Simulation summary

crystal & symmetry & system & method & remark & apparent charge-carrier density from the modulus of the mean Hall constant at 295 K [×10²² cm⁻³] & Hall mobility at 295 K divided by the mean free path in nm [cm²/Vs] \\
\hline
LaNiSn & Pnma & r2SCAN structure, axes b < c < a & r²SCAN + Boltzmann transport with a constant mean free path & this method missed its lab check; the bands' parts of the mean Hall coefficient nearly cancel, so unequal scattering could change even its sign & 2.14 & 1.29 \\